{"formula": "Pt(111)/wz-Al0.67Sc0.33N(0001)/Pt(111) heterostructure under short-circuit conditions", "case": "8 cation planes thick, ordered alloy with zigzag chains of the rarer cation, fcc Pt strained to fit the film, abrupt single-domain model, polarized from bottom to top, with one added N atom in the layer of cation plane 4 from the bottom, one per 55 Å², neutral cell", "xc": "PBEsol with a finer k-mesh on r²SCAN+rVV10 geometries", "remark": "not checked against measurements", "formation energy of the added N, relative to N2 at 0 K, uncorrected [eV]": 2.90}